First-principles data

Formula, Space group, Case, Theory, Remark, Result
amorphous SiO2 of low density, -, "one CH4 molecule, at one cell's bottleneck, in a ring of 10 Si and 10 O atoms, centred 2.07 Å from the nearest atom of the undisturbed glass, closest contact H to O 2.31 Å", transition-state theory on r2SCAN+rVV10, not checked against measurements; the glass is a bond-switching model; uncertain by an order of magnitude or more; a real film may be far more permeable, log10 of that cell's dilute-gas permeability in mol/(m s Pa) at 25 °C -31.1; log10 of that cell's dilute-gas permeability in mol/(m s Pa) at 200 °C -25.1; log10 of that cell's dilute-gas permeability in mol/(m s Pa) at 400 °C -22.0; log10 of that cell's dilute-gas permeability in mol/(m s Pa) at 900 °C -18.7
amorphous InGaZnO4 with 6.9 OH per nm², -, "N atom (in C6H18N3Ti; bonded to 2 C and Ti; one of 2 alike) of the adsorbed product of the step O-H* + Ti(NMe2)4 → O-Ti(NMe2)3* + HNMe2, coverage 0.86 per nm²", r2SCAN+rVV10, "one small patch, and a learned potential made the glass; the surface is metastable, as it has a lower form; the product may have lower forms", N-C bond distance 1.45 angstrom; N-Ti bond distance 1.95 angstrom; height above the topmost non-hydrogen atom of the adsorbate-free surface 2.1 angstrom
clean β-Si3N4(0001) surface, -, "Cl atom (bonded to Hf) of intact adsorbed HfCl4, coverage 0.67 per nm²", r2SCAN ΔSCF on r2SCAN+rVV10 geometries, "its lab check passed, but had no case like this; the surface is metastable, as it has a lower form; partly dissociated, with a bond stretched by over 18%", "E_B(Cl 2p3/2) (adsorbate-free surface E_vac = 0, calibrated to one experimental line) 203.77 eV"
amorphous In-Ga-Zn oxide (In:Ga:Zn = 3:1:1), -, "Ga atom (bonded to 4 O at 1.80 to 1.94 Å), defect-free, quenched sample 3", LAK on r2SCAN geometries, such values missed their lab check; a learned potential made the glass, ⁷¹Ga C_Q 19.4 MHz
amorphous Al2O3 slab bearing 7.2 OH per square nanometer of surface, -, "band of the bend of OH bonded to three Al (the higher in wavenumber of 2 such; one mode per cell), 1.1 nm² cell", rev-vdW-DF2, "such values missed their lab check in r2SCAN+rVV10; one small patch, and a learned potential made the glass", ω_harm 1366 cm^-1
"B-doped layered hexagonal AlN (8.33% of cation sites, layers held flat)", -, "clamped to the wurtzite phase's (0001) plane at -2% biaxial strain, one quasi-random Al44B4N48 cell", PBEsol, not checked against measurements, a-axis lattice parameter 3.008 angstrom; c 4.740 angstrom
wurtzite AlN, "P63mc, no. 186", "aluminum–nitrogen divacancy, charge -2, atom: Al with 3 N at 1.90 to 1.91 Å, 1.8 Å from the defect", r2SCAN ΔSCF, "such values missed their lab check, which had only other elements", ΔBE(Al 2p) vs. defect-free bulk -0.70 eV; initial-state Al 2p binding-energy shift with respect to the pristine crystal -0.25 eV; final-state contribution to the Al 2p core-level shift relative to the perfect crystal -0.45 eV
Si-terminated hexagonal MoSi2(10-11) covered with atomic molybdenum, -, 1.07 nm² cell, rev-vdW-DF2, "the surface itself rearranges; lies above a mixture of thinner and denser layers in rev-vdW-DF2; may be far too high, as forms that rebuild the surface were set aside", "Φ at 7.5 adsorbates per nm² 4.27 eV; Δq_Bader per adsorbate (mean, negative for electron gain) at 7.5 nm⁻² 0.13 e; Φ at 9.4 adsorbates per nm² 4.65 eV; Δq_Bader per adsorbate (mean, negative for electron gain) at 9.4 nm⁻² 0.10 e"